DFT results

crystal; space group; case; method; remark; result
TaW3S4Se4; Cm; -; HSEsol; -; N(E) within ~0.4 eV of EF 0.198 states/eV per atom
monoclinic Zn2Cd2S3Se; #8; -; vdW-DF-cx; -; mean atomic volume 23 Å³/atom
tetragonal Cu2LaGeSi; #107; Si-site Al (Al_{Si}), 1/5 substitution; PBEsol; -; substitution energy E_sub 0.6 eV
tetragonal CuPd7As2; #139; As-site Pb (Pb_{As}), 1/6 substitution; PBEsol; doubtful: it relaxed to a cell whose proportions differ from the given one's by over 8%; substitution energy E_sub 1.2 eV
Fe2RhAu; I4/mmm; (100) surface, 3.8 Å film; r2SCAN; doubtful: this method may have relaxed the cell to another structure than the given one; specific surface energy 1.9 J/m2
monoclinic La4MgCaSe3S3; #10; -; r2SCAN; -; "avg. distance from S to its 6 NNs 2.945 angstrom; avg. distance from Se to its 6 NNs 2.948 angstrom"
tetragonal Al2GaAsSb2; #119; (100) facet, 8.5 Å thin film; r2SCAN+D3(BJ)-ATM; -; ionization potential 5.0 eV
hexagonal Ni7Co; #187; neutral interstitial C (C_{i}), 24-atom supercell, Ni-rich conditions; HSE06; doubtful: it includes the strain energy of another functional's geometry; formation energy -0.4 eV